With r²SCAN+rVV10, we obtain for tetragonal BiPr<sub>2</sub> (space group I4/mmm) a NN Pr–Pr separation of 3.28 Å and a d<sub>NN</sub>(Pr–Bi) of 3.31 Å.
Calculations on Li4TiSnO6 (space group C2) with r²SCAN yield an average atomic basin volume of lithium from Bader analysis of 3.0 Å³, an average atomic basin volume of titanium from Bader analysis of 6.7 Å³, an average atomic basin volume of tin from Bader analysis of 9.6 Å³ and an average atomic basin volume of oxygen from Bader analysis of 14.1 Å³.
Calculations on trigonal O<sub>2</sub>S<sub>2</sub>SrYbZn<sub>2</sub> (space group P3m1) with r²SCAN yield an imaginary dielectric function ε<sub>2</sub> (interband only) at 0.5 eV of 2.5, an imaginary dielectric function ε<sub>2</sub> (interband only) at 0.75 eV of 1.2, an imaginary dielectric function ε<sub>2</sub> (interband only) at 1 eV of 1.6, an imaginary dielectric function ε<sub>2</sub> (interband only) at 1.25 eV of 1.9, an imaginary dielectric function ε<sub>2</sub> (interband only) at 1.5 eV of 1.2 and an imaginary dielectric function ε<sub>2</sub> (interband only) at 2 eV of 2.1.
Calculations on orthorhombic AsAuRb<sub>2</sub> (space group Cmcm) with r²SCAN+rVV10 shifted to the HSE06 gap yield a refractive index at 589 nm for light polarized along a of 2.70, a n<sub>b</sub>(589 nm) of 3.49 and a real part of the refractive index for E ∥ c at 589 nm of 3.41.
With r²SCAN, we obtain for hexagonal FeHfSi (space group P-62m) (remark: metallic, and in good metals electrons carry most of the heat) a K/G of 1.55, a longitudinal speed of sound of 5.44 km s⁻¹, a S-wave velocity V<sub>S</sub> of 3.21 km s⁻¹, a mean acoustic wave velocity of 3.55 km s⁻¹, a characteristic Debye temperature Θ of 431 K and a theoretical minimum κ<sub>L</sub> of 1.1 W m⁻¹ K⁻¹.
Calculations on tetragonal HfPt<sub>2</sub>Ru (space group P4/mmm) with r²SCAN yield an unscreened free-electron (Drude) plasma energy of 4.95 eV, a lowest of the three principal unscreened plasma energies of 4.59 eV, a position of the lowest plasmon resonance of 13.93 eV, a solar absorptance of an opaque sample of 43 %, a daylight transmittance of a 10 nm film of 21 % and a width of the photon-energy range with hyperbolic dispersion of 0.00 eV.
Calculations on La4IrPdTe2 (space group P2/m) with r²SCAN+rVV10 yield a free-carrier plasma frequency of 2.91 eV, a root mean square (RMS) electron velocity on the Fermi surface of 3.50 ×10⁵ m/s, a ρλ of 22.8 ×10⁻¹⁶ Ω m², a ħω_p,min of 2.68 eV, a largest principal plasma frequency of 3.13 eV and a resistivity scaling figure of merit ρλ for the best axis of 20.9 ×10⁻¹⁶ Ω m².
Calculations on orthorhombic CuPtS<sub>4</sub>Sn (space group Imma) with r²SCAN yield a calculated band gap of 0.0 eV.
With r²SCAN, we obtain for monoclinic CeLi<sub>2</sub>PbSe<sub>4</sub> (space group P2/m) a ΔE<sub>hull</sub> of 50 meV per atom, a cohesive energy of 3.88 eV/atom, a crystallographic density D<sub>x</sub> of 5.65 g cm⁻³ and a ΔE<sub>f</sub> with SOC of -1.350 eV/atom.
Calculations on Sr3LaMn2Ti2O12 (space group R-3m) with r²SCAN + spin-orbit coupling yield an anisotropy constant K of 0.65 MJ/m³ and a magnetocrystalline anisotropy (MCA) of 0.47 meV per magnetic atom.
Calculations on rhombohedral CuLa<sub>2</sub>O<sub>6</sub>Zn (space group R-3) with r²SCAN yield an unscreened free-electron (Drude) plasma energy of 1.99 eV, a lowest of the three principal unscreened plasma energies of 1.89 eV, a position of the lowest plasmon resonance of 10.01 eV, a plasmonic figure of merit −ε′/ε″ at 633 nm of 0.10, a solar absorptance of an opaque sample of 64 % and a daylight transmittance of a 10 nm film of 59 %.
With r²SCAN + spin-orbit coupling, we obtain for monoclinic Ba<sub>2</sub>PaRb<sub>3</sub>S<sub>6</sub> (space group C2/m) a VB spin splitting of 0.00 meV, a spin-splitting coefficient α<sub>VB</sub> of 0.00 eV Å, a conduction-electron spin splitting of 0.00 meV and a coefficient α of the linear-in-k spin splitting in the conduction band of 0.00 eV Å.
Calculations on trigonal Ca<sub>3</sub>Cu<sub>2</sub>Mg<sub>2</sub>Sb<sub>4</sub> (space group P-3m1) with r²SCAN+rVV10 yield a calculated min. direct gap (incl. SOC) of 0.99 eV.
With r²SCAN, we obtain for monoclinic BaO<sub>8</sub>PtS<sub>2</sub> (space group C2/m) a r2SCAN band gap without spin-orbit coupling of 2.28 eV.
Calculations on cubic NaO<sub>8</sub>Pd<sub>6</sub>Y (space group Pm-3) with r²SCAN yield a d<sub>NN</sub>(Pd–O) of 2.04 Å, a d<sub>NN</sub>(Y–O) of 2.41 Å and a d<sub>NN</sub>(Na–O) of 2.58 Å.
Calculations on tetragonal Ca<sub>2</sub>Rh<sub>5</sub>Si<sub>2</sub>Sn (space group P4/mbm) with r²SCAN yield an average Bader charge of Ca of 1.36 e, an average Bader charge of Rh of -0.90 e, an average Bader charge of Sn of 0.36 e and an average Bader charge of Si of 0.72 e.